Computed values

Task: estimate the HSE result for the (010) surface plane of lapieite (CuNiSbS3) (7.4-Å-thick slab).
Answer: specific surface energy 0.62 J/m^2

Q: What does PET-OMAD-S (machine-learned potential) give for the (100) surface plane of In2AlPAs2 [I-4m2] (6.2-Å-thick slab)?
A: The specific surface energy is 0.70 J/m^2.